Computed values

Calculations on As2 Bi3 La6 Sb1 [C2/m] with r2SCAN meta-GGA (remark: without LO-TO splitting) yield a highest zone-center phonon of 149 cm-1.
Calculations on In1 Mg1 Ni2 [P4/mmm] with DFT (PBEsol) yield a Drude plasma energy (along c) of 6.452 eV, a resistivity times mean free path, ρλ (mean over directions) of 8.124 10⁻¹⁶ Ω m², a resistivity times mean free path, ρλ (in the basal plane) of 8.239 10⁻¹⁶ Ω m², a resistivity times mean free path, ρλ (along c) of 7.904 10⁻¹⁶ Ω m², an energy relative to the Fm-3m structure of 20.44 meV/atom and a Poisson's ratio (Hill average) of 0.340.
Calculations on Ca2 Cd1 Pd2 [Immm] with r²SCAN-L yield a formation energy of -0.65 eV/atom.
Calculations on H1 Li1 Se1 [Ama2] with HSE06 hybrid DFT yield a volume of 18.4 Å³/atom.
Calculations on Ga1 In4 N5 [C2/m] with PET-OMat-S (machine-learned potential) yield a lowest optical phonon at the zone centre (negative if imaginary) of -30.00 cm⁻¹.
With MACE-MPA-0 (machine-learned potential), we obtain for I5 Li1 Na4 [R3̄m] (remark: without LO-TO splitting) a highest zone-center phonon of 264 cm-1.
With evGW0@r²SCAN, we obtain for O5 S1 Se1 Tl2 [P1] (on the lattice of Cs2SeSO5) a computed smallest direct gap of 5.956 eV.
With HSE06 hybrid DFT, we obtain for Al4 As4 In1 N1 [Imm2] a volume of 20.9 Å³/atom.